Calculated properties

InSe (indium monoselenide), atomically thin sheet, two monolayers stacked with a 180° twist, selenium over hollow sites by PET-OMat-S+D3(BJ) (machine-learned potential) → bilayer E_bind per unit area 0.305 J m-2
BiLa2 [#139] by PBE (remark: doubtful: it includes the strain energy of another functional's geometry) → heat of formation -0.73 eV/atom
Al2AsBi [#115] by PBEsol → cell volume per atom 27.1 Å^3/atom
PbS2Sn [#11], (4,4) superlattice by LDA → directionally averaged hole effective mass (harmonic mean) 0.304 mₑ